At the G0W0@r2SCAN+U with spin-orbit coupling level, T′-La2CuO4 [I4/mmm] (start: r²SCAN+U) shows a QP band gap E_g (G0W0 on r2SCAN+U, with SOC) of 2.50 eV and a splitting between majority- and minority-spin conduction band minima (r²SCAN+U+G0W0, SOC included) of 0.00 eV.
According to r2SCAN+rVV10, Hg₈Mo₃O₁₃ [P2/c, No. 13] has a calculated band gap E_g of 1.6 eV.
At the DFT-HSE06 level, monazite-type praseodymium orthovanadate (temperature: 300) shows a HSE06 BTE lattice thermal conductivity κ_L in the best-conducting direction at 300 K of 2.28 W/(m·K), a mean lattice contribution to the thermal conductivity at 300 K with all elements monoisotopic (Boltzmann equation, HSE06) of 2.10 W/(m·K), a four-phonon scattering fraction for heat-carrying phonons at 300 K (BTE, HSE06) of 9.8 %, a HSE06 BTE mean free path Λ_50 at 50% thermal conductivity accumulation at 300 K of 9.5 nm, a κ_L along a at 300 K (HSE06, BTE) of 1.86 W/(m·K) and a lattice thermal conductivity κ_b at 300 K from HSE06 BTE calculations of 2.17 W/(m·K).
At the Boltzmann equation in r2SCAN+rVV10 level, CaZnBr₄ [Pnma, No. 62] (temperature: 300) shows a direction-averaged lattice thermal conductivity κ_L at 300 K from dispersion-corrected r2SCAN of 0.60 W/(m·K), a lattice thermal conductivity along the least conductive direction at 300 K (BTE, r2SCAN) of 0.57 W/(m·K), a ratio of largest to smallest principal lattice thermal conductivity at 300 K from the phonon Boltzmann equation at the r²SCAN level of 1.14, an average frequency-normalised phonon linewidth at 300 K (Boltzmann transport, r2SCAN) of 4.86 % and a proportion of κ_L due to wave-like phonon tunnelling at 300 K (Boltzmann equation, r2SCAN) of 28.64 %.